Q: What does MACE-MPA-0 (machine-learned potential) give for LuCo4Ni in P-6m2?
A: The heat of formation is -0.17 eV atom⁻¹.

Q: What does optB88-vdW give for PdSe2 in Pbca, orthorhombic (remark: doubtful: it includes the strain energy of another functional's geometry)?
A: The heat of formation is -0.24 eV atom⁻¹.

Q: What does PBE+D3(BJ) give for Na2SO in P31m, trigonal (remark: doubtful: it includes the strain energy of another functional's geometry)?
A: The heat of formation is -1.11 eV atom⁻¹.

Q: What does DFT (PBEsol) give for FeCo2Ni in C2/m?
A: The heat of formation is 0.06 eV atom⁻¹.

Task: estimate the DFT (PBE) result for 4H-SiC (starting from the P63mc structure).
Answer: heat of formation -0.27 eV atom⁻¹
Measurements on SiC (P63mc) find a formation enthalpy of -66.6 kJ/mol (4H).

Task: estimate the MACE-MPA-0 (machine-learned potential) result for CsSbNb2O7 in P4/mmm, tetragonal.
Answer: heat of formation -2.22 eV atom⁻¹

Q: What does r2SCAN+rVV10 give for Mo3SnSe8 in P-6m2?
A: The heat of formation is -0.52 eV atom⁻¹.

Q: What does PET-OMAD-S (machine-learned potential) give for ordered Hg0.5Mg0.5S in P4/mmm, tetragonal?
A: The heat of formation is -0.75 eV atom⁻¹.